Simulation summary

* diamond-cubic Ge in Fd3̄m, (001) surface plane, H-terminated 7.1 Å slab: DFT (LDA) ionization potential 4.73 eV
* rock-salt MgTe, (001) surface plane, d_slab = 14.9 Å: PBE+D3 ionization potential 4.94 eV